Computed values

crystal; symmetry; case; theory; remark; net magnetic moment μ [μ_B/atom]; measured
ferrous selenide; P63/mmc, no. 194; -; MN15-L; -; 1.68; -
VHf2S6; R-3, no. 148; under an applied pressure of 3 GPa; rMGGAC; -; 0.11; -
ZnCoCa2O6; C2/m, no. 12; in the Ca2IrZnO6 lattice; PBEsol; -; 0.30; -
Mn3AsCl2Br; Pm; -; PBEsol; -; 2.05; -
Pd3Pt12Co; P4/mmm, no. 123; -; r²SCAN; -; 0.33; -
MnAg3; Pm-3m; -; HSE06; not the ground state; 1.19; -
Mg3Cr; I4/mmm, no. 139; -; r²SCAN; -; 1.07; -
NiCd5O6; P31m, no. 157; -; PBEsol; -; 0.18; -
V2SSe3; Pmn21, no. 31; (001) plane strained biaxially by +3%; HSE06; -; 0.39; -
CoRuMoNb; F-43m, no. 216; +2.4% [111] uniaxial strain, lateral dimensions fixed; PBEsol; -; 0.27; -
FeNO4; C2; -; PBEsol; -; 0.00; -
elpasolite NiNaRb2F6; -; -; r²SCAN; -; 0.10; -
BaCrSe3; Pm-3m; on the lattice of BaMoSe3; r²SCAN+SOC; -; 0.57; -
RaCrF6; R-3m; -; PBEsol; -; 0.25; -
CrPbF6; R-3m, no. 166; -; HSEsol; -; 0.25; -
CrTiSiC3; P3m1; on the lattice of WTiSiC3; WC; -; 0.33; -
Cu2MnMgN; P4/mmm, no. 123; -; LDA; not the ground state; 0.45; -
MnFePtNi5; Amm2; on the lattice of MnFeCoNi5; r²SCAN+rVV10; -; 1.33; -
VSi2C3; Cm; -; PBEsol; -; 0.13; -
CuMnYAs2; I-4m2, no. 119; -; PBEsol; not the ground state; 0.60; -
Rb2CoF6; Fm-3m; -; AM05; -; 0.11; -
CrCo4Ga3; P4/mmm; at 16 GPa; PBEsol; -; 0.42; CoCr0.25Ga0.75 (alloy) at ambient pressure: saturation moment per atom 0.35 μB (0 K, quenched, bulk magnetic measurements)
Al4PtCoRh2; R-3m, no. 166; -; rev-vdW-DF2; -; 0.13; -
ferrous oxide; P63/mmc, no. 194; parallel magnetic moments; HSE06; doubtful: the run may have ended in a false, metastable or unconverged electronic or spin state; 2.00; -